Calculated properties

Calculations on the gas-phase ligand exchange TiI4 + Zn(C2H5)2 → Ti(C2H5)I3 + Zn(C2H5)I with ωB97X-D3(BJ) yield a Ti–I bond distance (reacting bond, first reactant) of 2.49 Å, a Mayer's bond order for the reacting titanium-iodine bond in the first-listed reactant of 1.33, a Hirshfeld atomic charge on titanium in reactant 1 of 0.17 e, a Zn–C interatomic distance for the bond undergoing reaction in the second reactant of 1.96 Å, a Mayer bond index for the Zn-C bond that reacts in the second reactant of 0.97 and a Hirshfeld charge of the zinc atom in the second reactant of 0.48 e.

Calculations on the reaction HfCl4 → HfCl3* + Cl* at a full inhibitor layer of aniline (bound by aniline + OH* → C6H6N* + H2O; 4.3 per nm²), less one molecule per cell, on a-InGaZnO4 (6.9 OH/nm²) (1.16 nm² cell, gas at 10 Pa) with transition-state theory on rev-vdW-DF2//r2SCAN+rVV10 (remark: not checked against measurements; from a constrained structure, not a true saddle; one patch of a glass that a learned potential made; the slab has a lower form; with estimated vibrations) yield a log10 k_fwd (k_fwd in s⁻¹, adsorbed reactant) at 250 °C of 4.6.

Calculations on gaseous ZrMe2 (name: dimethylzirconium) with CCSD(T)//ωB97X-D3(BJ) (remark: not checked against measurements) yield a first VDE of the corresponding monoanion of 0.89 eV.

Calculations on the surface reaction SiIN(CH3)2(ads) → SiN(CH3)2(ads) + I(ads) on C49-TiSi2(021) with Si termination (lattice parameters a < c < b) with r2SCAN+rVV10//rev-vdW-DF2 (remark: the same calculation in rev-vdW-DF2 missed its lab check) yield an activation energy (Ea) relative to the adsorbed reactant state of 0.31 eV.

With B2GP-PLYP-D3(BJ)//ωB97X-D3(BJ), we obtain for gaseous SiMe3(CF3) (name: trimethyl(trifluoromethyl)silane) (remark: not checked against measurements) a VIE of 11.18 eV and a first adiabatic ionization energy of 9.76 eV.

With r2SCAN+rVV10 with PBEsol's Born charges and ε∞, we obtain for perovskite SrTiO3 ((110) film at +3% biaxial strain, space group Cc, pseudocubic axes a ≤ b, single domain at 0 K and fixed strain) (remark: this method missed its lab check; the cell is polar, so this may be a frozen ferroelectric's response; omits the quantum motion that keeps real SrTiO3 non-polar) a lowest eigenvalue of ε(0) of 42.2, a middle eigenvalue of the static dielectric tensor of 79.6 and a largest principal component of the total (electronic + ionic) static dielectric tensor of 126.

Calculations on MnP-type RhSi (axes b < a < c) with r2SCAN + Boltzmann transport with electron-phonon scattering (remark: this method missed its lab check on Hall coefficients for a constant mean free path; so anisotropic that a polycrystal's value can lie far from the mean) yield an initial slope dρ_H/dB of the ordinary Hall resistivity for B ∥ a at 295 K (negative if electron-like) of -0.748 ×10⁻¹⁰ m³/C, a low-field ordinary Hall constant at 295 K for a field applied along the b direction (positive if hole-like) of 6.62 ×10⁻¹⁰ m³/C, a low-field ordinary Hall coefficient RH at 295 K for B ∥ c of 5.31 ×10⁻¹⁰ m³/C, an ordinary ⟨RH⟩ (295 K, B → 0, orientation average) of 3.73 ×10⁻¹⁰ m³/C and a 295 K Hall mobility calculated from directional means (phonon scattering only) of 7.5 cm²/Vs.

With DFT-PBEsol, we obtain for the band of the antisymmetric Hf-O stretch of OH bonded to two Hf (mixed with the skeletal bend at Hf bonded to seven O; one mode per cell) at the reacting site after the step O-H* + HfI4 → O-HfI3* + HI on hydroxylated monoclinic HfO2(-111), with 2.3 terminal OH and 2.3 bridging OH per nm² (1.3 nm² cell) (remark: such values missed their lab check in r2SCAN+rVV10; the product may have lower forms; less sure, as it couples to atoms that were held) a harmonic vibrational wavenumber ν̃ of 461 1/cm.

With DFT (r2SCAN), we obtain for a Zn atom (bonded to 4 O; 3.27 Å from the defect) at an O vacancy holding one H (charge -1; as H on metal; the missing O was bonded to 1 In and 2 Ga; nearest metals Ga at 1.8 Å, In at 2.1 Å, Ga at 2.7 Å, In at 3.2 Å and Zn at 3.3 Å) in amorphous In-Ga-Zn oxide (In:Ga:Zn = 2:1:1) (remark: not checked against measurements; a learned potential made the glass; it may ionize in a larger cell; metals trap two of the electrons, and in HSE06 such forms are almost never as stable as charge +1; includes a lasting rearrangement of the glass; without the cell's charged background, about 0.2 eV higher per unit of positive charge; with the core hole its sign may differ) an initial-state zinc 1s core-electron binding energy minus its mean value in the film without defects of 0.38 eV and an initial-state Zn 1s core-level binding energy shift relative to the same atom in the defect-free structure of 0.19 eV.

With DFT (LDA), we obtain for t-HfO2:Yb (P42/nmc) with 12.5% Yb on the cation sublattice and 3.12% charge-compensating V_O on the O sublattice (stress-free, one quasi-random Hf28Yb4O62 cell) (remark: the same calculation in r2SCAN+rVV10 missed its lab check; the tetragonal cell is distorted, and is tetragonal only on average; the cell is held, and may deform if free; nearer to cubic than to tetragonal) a direction-averaged clamped-strain static permittivity of 29.3, an ε_min^S (static, smallest principal value) of 24.5, an intermediate principal low-frequency dielectric constant at constant strain, ionic plus electronic of 27.2 and a maximum principal value of the clamped static dielectric tensor (constant strain) of 36.1.

Calculations on the reaction HfCp2Cl2 → C10H9Cl2Hf* + H* (by C-H scission; HfCp2Cl2 = dichlorobis(cyclopentadienyl)hafnium) at a full inhibitor layer of acetylacetone (enol) (bound by Hacac → C5H7O2* + ½ H2; 2.5 per nm²), less one molecule per cell, on bare Ru(0001) (1.57 nm² cell, gas at 10 Pa) with transition-state theory on r2SCAN+rVV10 (remark: not checked against measurements; assumes that the H is carried off; with estimated vibrations) yield a log10 of the site-normalized net reaction rate in s⁻¹ at 150 °C, with competing channels neglected of 2.8, a log10 of the site-normalized net reaction rate in s⁻¹ at 250 °C, with competing channels neglected of 2.5 and a log10 of the site-normalized net reaction rate in s⁻¹ at 350 °C, with competing channels neglected of 1.8.

Calculations on copper at a substitutional site (Cu_Si) in c-Si (charge +1, spin 1, about C3v symmetry, nucleus: Si with 4 Si at 2.36 Å, 7.7 Å from the atom with the most spin, mean of 6 alike) with hybrid DFT (HSE06) (remark: the ground state is unsure; the isotropic part lacks core polarization) yield an isotropic part of the ²⁹Si hyperfine tensor of -2.02 MHz and a ²⁹Si anisotropic hyperfine parameter b (with A∥ = a + 2b) of -0.98 MHz.

Calculations on the loss of one H atom from adsorbed CH3CH(CH3)O to the Ir(111) surface, leaving CH3C(CH3)O* and H* with RPBE//rev-vdW-DF2 (remark: not checked against measurements) yield a reaction energy relative to isolated adsorbed species, without coadsorbate interactions of -0.04 eV.

Calculations on an O atom (neighbours Zn at 1.97 Å (which has 4 O), Zn at 2.00 Å (4 O), In at 2.14 Å (4 O), In at 2.21 Å (6 O); 3.53 Å from the defect) at an O vacancy holding one H (charge 0; as H on metal; the missing O was bonded to 2 In, 1 Ga and 1 Zn; nearest metals In at 1.7 Å, Zn at 1.9 Å, Ga at 2.5 Å, In at 2.7 Å and Zn at 3.9 Å) in a-InGaZnO (In:Ga:Zn = 1:2:1) with HSE06 on r2SCAN geometries (remark: a learned potential made the glass; this form is never the stable one in HSE06) yield a s contribution to the local spin moment in the PAW sphere of 0.004 electrons and a p-electron spin moment of the atom within its PAW sphere of 0.027 electrons.

Calculations on a regular silicon–oxygen bond near the interface of amorphous SiO2 deposited on amorphous InGaZnO4 (model 2) (0.8 Å into the amorphous SiO2 from interface 2, total charge 0, reaction: Si-O + H2O → Si-OH + H-O) with HISS (remark: one path at one site in one model; an end point may not be fully relaxed; more than one step, with one saddle converged; the path dips below its end; not checked against measurements) yield a back-reaction barrier, Eb,rev of 0.39 eV.

Calculations on bis(cyclopentadienyl)dimethylhafnium adsorbed on a full inhibitor layer of bis(dimethylamino)dimethylsilane (bound by SiMe2(NMe2)2 + H* → SiC4H12N* + C2H7N; 2.1 per nm²), less one molecule per cell, on a-SiO2 (4.1 OH/nm²) (1.45 nm² cell) with ωB97M-V//r2SCAN+rVV10 (remark: not checked against measurements; one patch of a glass that a learned potential made; the reference layer relaxed to a lower form; the slab has a lower form) yield an energy change on adsorption of the intact molecule (negative if bound) of -0.96 eV.